Computed values

We ran r2SCAN+rVV10 on Cl<sub>5</sub>GaHg<sub>2</sub> (P2/c) and found that its shear modulus is 6 GPa and its Young's modulus is 16 GPa.
We ran phonons alone in r2SCAN, at 300 K on Al<sub>9</sub>Ni (P4/mmm) and found that its mean free path of electrons at 300 K in r2SCAN is 16.2 nm.
We ran DFT (r2SCAN) on C<sub>2</sub>Cl<sub>2</sub>Hf<sub>2</sub>NSc<sub>2</sub> (P-3m1) and found that its density is 6.67 g/cm³, its energy above competing phases is 37 meV/atom, its cohesive energy is 6.53 eV/atom and its states at Fermi level is 0.11 per eV per atom.
When thallium fluorosilicate (P-3m1) is calculated with r2SCAN+rVV10, the net moment is 0.00 μB per atom.
We ran r2SCAN+rVV10 on GaGeLiSe<sub>4</sub> (I-4) and found that its bulk modulus is 32 GPa.
We ran DFT (r2SCAN) on B<sub>6</sub>GaO<sub>18</sub>ScSr<sub>6</sub> (R-3) and found that its net moment is 0.00 μB per atom.
We ran DFT (r2SCAN) on C<sub>3</sub>N<sub>2</sub>Nb<sub>2</sub>Ti<sub>3</sub> (R-3m) (spin-orbit: if heavy) and found that its logarithmic mean energy of the phonons that couple in r2SCAN, with any correction for spin-orbit coupling is 32.6 meV, its London penetration depth without defects in r2SCAN, with any correction for spin-orbit coupling is 42 nm, its coherence length without defects in r2SCAN, with any correction for spin-orbit coupling is 51 nm, its spread of the superconducting gap over the Fermi surface in r2SCAN, with any correction for spin-orbit coupling is 33 % and its product of λ and the phonons' mean square energy in r2SCAN, with any correction for spin-orbit coupling is 1293 meV².
We ran DFT (r2SCAN) on C<sub>2</sub>Mo<sub>5</sub> (C2/c) and found that its shear modulus is 126 GPa and its Young's modulus is 332 GPa.